Crystal & Symmetry & Case & Method & Remark & Isotropic part of the ²⁹Si hyperfine tensor [MHz] & Axial component b of the ²⁹Si hyperfine tensor (A∥ = a + 2b) [MHz] \\
\hline
4H-SiC & P63mc & C on Si's site next to Mg on Si's site, 4H polytype, charge -1, spin 1/2, on the quasi-cubic site of Si and the quasi-cubic site of Si, about C1 symmetry, nucleus: Si with 4 C at 1.86 to 1.93 Å, 1.93 Å from the atom with the most spin, mean of 2 alike & DD-PBE0 on HSE06 geometries & the isotropic part lacks core polarization & 25.3 & 0.56 \\